1. WS2, sheet, 2L, θ = 180°, S-over-hollow registry: r²SCAN+rVV10 IP 5.5 eV